When SnGeSe2 (Pmn21) is calculated with TPSS (remark: doubtful: it includes the strain energy of another functional's geometry), the total energy with respect to the P21/c-ordered phase is 1.949 meV atom⁻¹.